Simulation summary

PET-OMat-S (machine-learned potential) run on PtRh4Al5 (space group P4/m) finished: energy of formation = -1.05 eV per atom
PET-OMat-S (machine-learned potential) run on HfTi3AlN3 (space group P-3m1) finished: shear modulus (Hill average) = 124.9 GPa, Young's modulus (Hill average) = 306.9 GPa, elastic constant C11 = 350.7 GPa, elastic constant C12 = 96.00 GPa, elastic constant C13 = 117.0 GPa, elastic constant C33 = 333.4 GPa
PBEsol run on Na5LiS6 (space group Amm2), +2.4% biaxial strain in the (010) plane, other dimensions held finished: mean distance to the nearest neighbour = 2.503 Å, shortest distance from S to its first shell of neighbours = 2.131 Å, longest distance from S to its first shell of neighbours = 2.166 Å
LDA run on molybdenum disulfide, ultrathin sheet finished: electron affinity = 4.22 eV
PBE+U run on K2GdCdSb2 (space group Pmc21) finished: net moment = 1.28 μB per atom
GFN1-xTB (tight binding) run on In5GaN6 (space group P31m), +3% uniaxial strain along [1-100], other dimensions held finished: energy relative to the unstrained cell = 5.604 meV/atom, uniaxial stress, positive in tension = 3.578 GPa
PBE run on TiSiC2 (space group P3m1) finished: calculated band gap = 0.95 eV
PBE run on B2SbAs (space group P-4m2) finished: energy of formation = 0.23 eV per atom
revPBE+D3(BJ) run on SrGa2As2 (space group P21/c) finished: mean electron mass = 0.33 electron masses
LDA run on GeSc4Te7 (space group P-3m1) finished: energy of formation = -1.02 eV per atom
PBEsol run on γ-molybdenum monocarbide, at 10 GPa finished: density of states within about 0.2 eV of the Fermi level = 0.202 states/eV per atom, mean Fermi velocity = 5.946 10⁵ m/s, enthalpy relative to the NiAs type structure = -167.0 meV/atom
r2SCAN run on strontium oxide, ultrathin sheet finished: calculated band gap = 2.45 eV
PBEsol run on LuNbS6, ultrathin sheet, -1.5% uniaxial strain in its plane, at right angles to a shortest lattice vector finished: energy relative to the unstrained cell = 1.756 meV/atom, uniaxial stress, positive in tension = -1.595 N/m
LDA run on TiCrN2 (space group P4/mmm), +2.4% biaxial strain in the (110) plane finished: net moment = 0.58 μB per atom
PBEsol run on C40 vanadium disilicide, +1% biaxial strain in the (0001) plane finished: lattice constant a = 4.571 Å, lattice constant c = 6.299 Å, density = 4.681 g/cm³, mean distance to the nearest neighbour = 2.472 Å, shortest distance from V to its first shell of neighbours = 2.488 Å, longest distance from V to its first shell of neighbours = 2.668 Å [lab value: unstrained VSi2 (C40, P6222): density = 4.63 g/cm³; unstrained VSi2 (hexagonal, CrSi2 type, P6222): a = 4.562, c = 6.359 Å]
PBEsol run on Hf5O4N (space group R-3m) finished: energy of formation = -2.22 eV per atom